GaAl3N2Sb2 (space group Cmm2) was studied in HISS, where its density of states N(E) averaged over approximately EF ± 0.2 eV equals 0.148 states/eV per atom.
Within WC, Zn2Au2La (space group Fmmm) is found to have a density of states N(E) averaged over approximately EF ± 0.4 eV of 0.572 states/eV per atom.
SnB2O3Br2 (space group P31m) was studied in rVV10, where its formation energy per atom equals -1.51 eV atom⁻¹.
Within DFT (PBEsol), W4La2SiGe3C2 (space group I4mm) (-0.8% uniaxial strain along [110]) is found to have a lowest optical phonon frequency at Γ (imaginary shown as negative) of 90.37 1/cm.